Crystal; Case; Functional; Remark; ε(+3/+2) relative to the valence band maximum of bixbyite In2O3 [eV]
H-decorated Al_In defect in the near-interface region of a-Al2O3 on bixbyite In2O3(001); 6.6 Å past interface 1 into the bixbyite In2O3; TASK; "one site in one model; a metastable level in HSE06; its depth differs with its charge; the same calculation in HSE06 missed its lab check"; 0.20